First-principles data

| Crystal | Symmetry | Method | Result |
|---|---|---|---|
| ordered GaSe0.5S0.5 | P-3m1, No. 164 | r2SCAN+rVV10 | Ga root mean square displacement (1D RMSD) at 0 K 0.045 Å; Se root mean square displacement (1D RMSD) at 0 K 0.044 Å; S root mean square displacement (1D RMSD) at 0 K 0.052 Å |
| thortveitite (scandium disilicate) | - | DFT-r2SCAN | Sc root mean square displacement (1D RMSD) at 0 K 0.040 Å; Si root mean square displacement (1D RMSD) at 0 K 0.040 Å; O root mean square displacement (1D RMSD) at 0 K 0.056 Å |
| Gd3ONSe2 | C2/m, No. 12 | DFT-r2SCAN | Gd root mean square displacement (1D RMSD) at 0 K 0.032 Å; O root mean square displacement (1D RMSD) at 0 K 0.055 Å; N root mean square displacement (1D RMSD) at 0 K 0.055 Å; Se root mean square displacement (1D RMSD) at 0 K 0.043 Å |
| RbZnBP2O8 | P-1 | DFT-r2SCAN | Rb root mean square displacement (1D RMSD) at 0 K 0.058 Å; Zn root mean square displacement (1D RMSD) at 0 K 0.045 Å; B root mean square displacement (1D RMSD) at 0 K 0.053 Å; P root mean square displacement (1D RMSD) at 0 K 0.042 Å; O root mean square displacement (1D RMSD) at 0 K 0.060 Å |